DFT results

| Crystal | Space group | System | Theory | Result |
|---|---|---|---|---|
| O₇Si₂Zn₃ | P2₁, #4 | - | r²SCAN | ΔH_f -2.31 eV per atom |
| As₂MgZn₂ | P-3m1, #164 | - | HSEsol | calculated band-gap energy 0.69 eV |
| CuPdTe₂ | P-3m1, #164 | (01-12) facet | GGA-PBEsol | work function φ 4.81 eV |
| NaPd₄Sn₄ | I4/m, #87 | - | r²SCAN | maximum zone-center phonon frequency without the nonanalytic correction 208 1/cm; frequency of the lowest-lying optical mode -15 1/cm |
| KAlSn5 | C2 | - | r2SCAN+rVV10 | D_calc 4.83 g/cm^3; energy above the lowest-energy combination of other phases 56 meV per atom; energy of cohesion 3.25 eV per atom |
| KAuTe | P63/mmc | - | HSE | net magnetization 0.00 Bohr magnetons per atom |
| GeTc₆V | P-6m2, #187 | (10-13) facet | r²SCAN | surface energy per unit area 2.32 J m⁻² |
| Al₄S₈Te | F-43m, #216 | - | r²SCAN | D_calc 3.07 g/cm^3; energy above the lowest-energy combination of other phases 130 meV per atom; energy of cohesion 3.92 eV per atom |
| GeO₄Ti | Cmmm, #65 | - | r²SCAN | net magnetization 0.00 Bohr magnetons per atom |
| BF₂NO₅S | P1, #1 | - | rev-vdW-DF2 | net magnetization 0.00 Bohr magnetons per atom |
| F₆InMgMo | Imma, #74 | wavelength: 193 | HSE06 with independent particles | optical absorption coefficient at 193 nm (HSE06 bands) 35.91 per μm; electronic contribution to the relative permittivity from HSE06 bands at the independent-particle level 2.59; Abbe number from the HSE06 band structure 19.3 |
| ZnGe5As2 | P-4m2 | - | HSE | net magnetization 0.00 Bohr magnetons per atom |
| B₂C₁₄Ca | Cmmm, #65 | - | r2SCAN, quasi-harmonic to first order | direction-averaged linear expansion coefficient α_L(300 K) computed with the r2SCAN functional 4.4 ppm/°C; r2SCAN average linear TEC in the range 300–1000 K 5.8 ppm/°C; average Grüneisen parameter at 300 K (r2SCAN) 0.50; r2SCAN thermal pressure coefficient at 300 K 0.69 MPa/K |
| BrLi | P6₃/mmc, #194 | - | r²SCAN | net magnetization 0.00 Bohr magnetons per atom |
| Al₄C₇Si₄ | P-3m1, #164 | - | HSE | net magnetization 0.00 Bohr magnetons per atom |
| MgO₄Ta₂ | Pbcn, #60 | - | r²SCAN | rigidity modulus 116 GPa; elastic modulus (E) 286 GPa |